Calculated properties

PW91 gives gallium aluminum arsenide (Ga2AlAs3) (space group Cm, no. 8) (Cm ordering, 44% unlike pairs) (remark: doubtful: it includes the strain energy of another functional's geometry) a ΔE relative to the Cm ordered structure (50% unlike pairs) of -0.351 meV/atom.
revPBE gives Sn3Si5Ge8 (space group Cm, no. 8) (Cm ordering, 29% unlike pairs) (remark: doubtful: it includes the strain energy of another functional's geometry) a ΔE relative to the Cm ordered structure (50% unlike pairs) of 7.851 meV/atom.
r2SCAN predicts that gallium aluminum nitride (GaAl2N3) (space group Cm, no. 8) (Cm ordering, 44% unlike pairs) has a ΔE relative to the Cm ordered structure (50% unlike pairs) of 0.764 meV/atom.
SevenNet-l3i5+D3(BJ) (machine-learned potential) predicts that SnSSe (space group C2/m) has a ΔE relative to the Cm ordered structure (50% unlike pairs) of -5.584 meV/atom.